Calculations on RuO4 adsorbed on a full inhibitor layer of isopropanol (bound by iPrOH → C3H7O* + ½ H2; 5.0 per nm²) on clean TiN (100) facet (A = 1.78 nm² per cell) with rev-vdW-DF2//r²SCAN+rVV10 (remark: not checked against measurements) yield a molecular adsorption energy (negative if bound) of -3.79 eV. With HSE06-D3(BJ)//r²SCAN+rVV10, we obtain for bis(ethylcyclopentadienyl)ruthenium adsorbed on a full inhibitor layer of (dimethylamino)trimethylsilane (bound by SiMe3(NMe2) + H* → SiC3H9* + C2H7N; 3.4 per nm²), less one molecule per cell, on non-crystalline InGaZnO4 with 6.9 surface OH groups per square nanometer (A = 1.16 nm² per cell) (remark: not checked against measurements; one patch of a glass that a learned potential made; the slab has a lower form) a molecular adsorption energy (negative if bound) of -0.80 eV. With optB88-vdW//r²SCAN+rVV10, we obtain for dicarbonyl(methylcyclopentadienyl)(nitrosyl)molybdenum adsorbed on a full inhibitor layer of bis(dimethylamino)dimethylsilane (bound by SiMe2(NMe2)2 + H* → SiC4H12N* + C2H7N; 1.8 per nm²) on non-crystalline Al2O3 with 7.2 surface OH groups per square nanometer (A = 1.11 nm² per cell) (remark: not checked against measurements; one patch of a glass that a learned potential made; the slab has a lower form) a molecular adsorption energy (negative if bound) of -0.84 eV. Calculations on dicarbonyl(methylcyclopentadienyl)(nitrosyl)molybdenum adsorbed on bare Pt(111) surface (A = 1.07 nm² per cell) with rev-vdW-DF2//r²SCAN+rVV10 (remark: this method missed its lab check on desorption; its electronic state is in doubt) yield a molecular adsorption energy (negative if bound) of -2.71 eV. With optB88-vdW//r²SCAN+rVV10, we obtain for bis(tert-butylimido)bis(dimethylamido)molybdenum adsorbed on a full inhibitor layer of bis(dimethylamino)dimethylsilane (bound by SiMe2(NMe2)2 → SiC6H17N2* + ½ H2; 2.0 per nm²), less one molecule per cell, on bare Mo(110) (1.54 nm² cell) (remark: not checked against measurements; the inhibitors move aside, over an unknown barrier) a molecular adsorption energy (negative if bound) of -1.49 eV. With optB88-vdW//r²SCAN+rVV10, we obtain for bis(ethylcyclopentadienyl)ruthenium adsorbed on a full inhibitor layer of butylphosphonic acid (bound by BuPO3H2 → PC4H10O3* + ½ H2; 5.4 per nm²), less one molecule per cell, on bare W(110) surface (A = 1.48 nm² per cell) (remark: not checked against measurements; the reference layer relaxed to a lower form) a molecular adsorption energy (negative if bound) of -0.76 eV. With ωB97M-V//r²SCAN+rVV10, we obtain for trichloro(cyclopentadienyl)hafnium adsorbed on a full inhibitor layer of (dimethylamino)trimethylsilane (bound by SiMe3(NMe2) + H* → SiC3H9* + C2H7N; 2.5 per nm²), less one molecule per cell, on non-crystalline HfO2 with 6.7 surface OH groups per square nanometer (A = 1.19 nm² per cell) (remark: not checked against measurements; includes a rearrangement of the surface; one patch of a glass that a learned potential made) a molecular adsorption energy (negative if bound) of -1.53 eV. With ωB97M-V//r²SCAN+rVV10, we obtain for bis(cyclopentadienyl)dimethylhafnium adsorbed on a full inhibitor layer of trimethoxy(propyl)silane (bound by Si(nPr)(OMe)3 + H* → SiC5H13O2* + CH4O; 2.8 per nm²) on amorphous SiO2 with 4.1 OH per nm² (1.45 nm² cell) (remark: not checked against measurements; one patch of a glass that a learned potential made; the slab has a lower form) a molecular adsorption energy (negative if bound) of -0.70 eV. With HSE06-D3(BJ)//r²SCAN+rVV10, we obtain for butanethiol adsorbed on hydroxylated rutile SnO2(110), with 4.7 terminal OH and 4.7 bridging OH per nm² (A = 1.29 nm² per cell) (remark: not checked against measurements; sensitive to the slab's thickness) a molecular adsorption energy (negative if bound) of -0.71 eV. With r²SCAN+rVV10, we obtain for tetrakis(ethylmethylamido)hafnium adsorbed on bare Cu(100) surface (A = 1.01 nm² per cell) (remark: crowded by its periodic images) a molecular adsorption energy (negative if bound) of -2.22 eV. With HSE06-D3(BJ)//r²SCAN+rVV10, we obtain for (ethylcyclopentadienyl)(pyrrolyl)ruthenium adsorbed on OH- and NH-terminated β-Si3N4(0001) (6.0 OH/nm², 6.0 NH/nm²) (A = 1.50 nm² per cell) (remark: not checked against measurements; the slab has a lower form) a molecular adsorption energy (negative if bound) of -1.11 eV. With optB88-vdW//r²SCAN+rVV10, we obtain for aniline adsorbed on model of the native oxide film on cobalt, wurtzite CoO(0001) with bridging OH at a surface density of 5.7 nm⁻² (A = 1.40 nm² per cell) (remark: not checked against measurements; includes a rearrangement of the surface; this method nearly closes the oxide's gap) a molecular adsorption energy (negative if bound) of -1.58 eV. Calculations on tricarbonyl(trimethylenemethane)ruthenium adsorbed on a full inhibitor layer of pyridine (bound by pyridine + H* → C5H6N*; 1.4 per nm²), less one molecule per cell, on non-crystalline TiO2 with 4.1 surface OH groups per square nanometer (A = 1.46 nm² per cell) with ωB97M-V//r²SCAN+rVV10 (remark: not checked against measurements; one patch of a glass that a learned potential made) yield a molecular adsorption energy (negative if bound) of -0.69 eV. With rev-vdW-DF2//r²SCAN+rVV10, we obtain for tetrakis(dimethylamido)hafnium adsorbed on a full inhibitor layer of methoxytrimethylsilane (bound by SiMe3(OMe) → SiC4H11O* + ½ H2; 2.5 per nm²) on bare Ru(0001) surface (A = 1.57 nm² per cell) (remark: not checked against measurements) a molecular adsorption energy (negative if bound) of -0.60 eV. With r²SCAN+rVV10, we obtain for bis(ethylcyclopentadienyl)ruthenium adsorbed on a full inhibitor layer of acetylacetone (enol) (bound by Hacac + OH* → C5H7O2* + H2O; 3.1 per nm²), less one molecule per cell, on non-crystalline Ta2O5 with 4.7 surface OH groups per square nanometer (A = 1.27 nm² per cell) (remark: not checked against measurements; one patch of a glass that a learned potential made; the slab has a lower form) a molecular adsorption energy (negative if bound) of -1.12 eV. Calculations on (dimethylamino)trimethylsilane adsorbed on bare C54-TiSi2(001) (1.57 nm² cell) with optB88-vdW//r²SCAN+rVV10 (remark: not checked against measurements; includes a rearrangement of the surface; the slab has a lower form) yield a molecular adsorption energy (negative if bound) of -1.23 eV. Calculations on (dimethylamino)trimethylsilane adsorbed on dimerized Ge(100)-(2×1) surface saturated with one H atom per dimer atom (A = 1.28 nm² per cell) with r²SCAN+rVV10 (remark: not checked against measurements) yield a molecular adsorption energy (negative if bound) of -0.46 eV.